{"compound": "PdBa4O6", "space_group": "R-3c", "system": "temperature: 900, bands: hse06, doping: 19", "method": "Boltzmann transport with scattering in proportion to the density of states (r2SCAN's bands fitted to HSE06's, with spin-orbit coupling)", "S (ne = 10¹⁹ cm⁻³, T = 900 K, τ⁻¹ ∝ DOS) [μV/K]": -617, "Seebeck coefficient α at nh = 10¹⁹ cm⁻³ and T = 900 K with relaxation time τ ∝ 1/DOS [μV/K]": 427}
{"compound": "Zn4(P2S6)3", "space_group": "C2/m", "system": "temperature: 900, bands: hse06, doping: 19", "method": "Boltzmann transport with scattering in proportion to the density of states (r2SCAN's bands fitted to HSE06's, with spin-orbit coupling)", "S (ne = 10¹⁹ cm⁻³, T = 900 K, τ⁻¹ ∝ DOS) [μV/K]": -473, "Seebeck coefficient α at nh = 10¹⁹ cm⁻³ and T = 900 K with relaxation time τ ∝ 1/DOS [μV/K]": 469}
{"compound": "La4In4O11", "space_group": "P1", "system": "temperature: 900, bands: hse06, doping: 19", "method": "Boltzmann transport with scattering in proportion to the density of states (r2SCAN's bands fitted to HSE06's, with spin-orbit coupling)", "S (ne = 10¹⁹ cm⁻³, T = 900 K, τ⁻¹ ∝ DOS) [μV/K]": -427, "Seebeck coefficient α at nh = 10¹⁹ cm⁻³ and T = 900 K with relaxation time τ ∝ 1/DOS [μV/K]": 409}
{"compound": "monazite-type lanthanum orthovanadate", "system": "temperature: 900, bands: hse06, doping: 19", "method": "Boltzmann transport with scattering in proportion to the density of states (r2SCAN's bands fitted to HSE06's, with spin-orbit coupling)", "S (ne = 10¹⁹ cm⁻³, T = 900 K, τ⁻¹ ∝ DOS) [μV/K]": -620, "Seebeck coefficient α at nh = 10¹⁹ cm⁻³ and T = 900 K with relaxation time τ ∝ 1/DOS [μV/K]": 547}
{"compound": "wurtzite-derived MoZn3N4", "system": "temperature: 900, bands: hse06, doping: 19", "method": "Boltzmann transport with scattering in proportion to the density of states (r2SCAN's bands fitted to HSE06's, with spin-orbit coupling)", "S (ne = 10¹⁹ cm⁻³, T = 900 K, τ⁻¹ ∝ DOS) [μV/K]": -572, "Seebeck coefficient α at nh = 10¹⁹ cm⁻³ and T = 900 K with relaxation time τ ∝ 1/DOS [μV/K]": 433}
{"compound": "Ga4CdSb4S", "space_group": "R3m", "system": "temperature: 900, doping: 19", "method": "scattering in proportion to the density of states in r2SCAN with spin-orbit coupling", "S (ne = 10¹⁹ cm⁻³, T = 900 K, τ⁻¹ ∝ DOS) [μV/K]": -37, "Seebeck coefficient α at nh = 10¹⁹ cm⁻³ and T = 900 K with relaxation time τ ∝ 1/DOS [μV/K]": -81}
{"compound": "PbZn2SiAs4", "space_group": "I-4", "system": "temperature: 900, bands: hse06, doping: 19", "method": "Boltzmann transport with scattering in proportion to the density of states (r2SCAN's bands fitted to HSE06's, with spin-orbit coupling)", "S (ne = 10¹⁹ cm⁻³, T = 900 K, τ⁻¹ ∝ DOS) [μV/K]": -247, "Seebeck coefficient α at nh = 10¹⁹ cm⁻³ and T = 900 K with relaxation time τ ∝ 1/DOS [μV/K]": 236}